First-principles data

* ZnMo2O4 (Ima2): r2SCAN net spin moment 0.00 μ_B/atom
* orthorhombic Na₃AlAs₂ (Ibam): diffusion Monte Carlo on cohesion (with LDA's fixed nodes, against r²SCAN) DMC correction to the cohesive energy -0.01 eV per atom
* orthorhombic Be₂PN₃ (Cmc2₁): HSE06 calculated minimum vertical gap between the valence and conduction bands 6.48 eV
* CdGa2SnAs4 (I-4): r2SCAN formation energy -0.31 eV per atom
* L21 Co₂VGa: r2SCAN crystal density 8.47 g/cm3, energy above the convex hull of competing phases -101 meV per atom, cohesive energy per atom 4.56 eV per atom, electronic density of states at the Fermi level N(EF) 0.28 per eV per atom
* Sr3Cu2Sc2O5S2 (I4/mmm), (001) surface: r2SCAN E_vac − E_VBM 5.20 eV
* tetragonal ordered ZnSe₀.₂₅S₀.₇₅ (I4̄2m): a learned potential, quasi-harmonic to first order, on a structure that the potential relaxed and DFT didn't axial thermal expansivity (1/c)(dc/dT) at 300 K from an ML potential 5.8 ×10⁻⁶ K⁻¹
* Rb2SnTe5 (I4/mcm): r²SCAN+rVV10 crystal density 5.28 g/cm3, energy above the convex hull of competing phases -25 meV per atom, cohesive energy per atom 2.87 eV per atom; vs measured: Rb2SnTe5 (tetragonal): density = 5.31 g/cm³ (X-ray density)
* cubic Ag₃ZrTe₄ (P4̄3m): r2SCAN bulk modulus K 16 GPa
* Hf4GaN2 (Cmcm), (131) surface: r2SCAN surface energy γ 1.97 J/m²
* tetragonal CdBeSi₂N₄ (I4̄): r2SCAN shear modulus μ 118 GPa, Young's modulus 297 GPa
* monoclinic SiPN₃ (P2₁): the RPA on the bulk modulus (on r²SCAN's orbitals) B_RPA 141 GPa
* RuC4O4F6 (P-1): r²SCAN+rVV10 atomic volume 12.2 Å³ per atom
* Li2CaI4 (P4122): r2SCAN crystal density 3.78 g/cm3, energy above the convex hull of competing phases 16 meV per atom, cohesive energy per atom 3.04 eV per atom
* Ba3Te4O11 (P-1): HSE06 calculated minimum vertical gap between the valence and conduction bands 4.43 eV
* Ca2Cu2Sn (Cmmm): r2SCAN atomic volume 22.3 Å³ per atom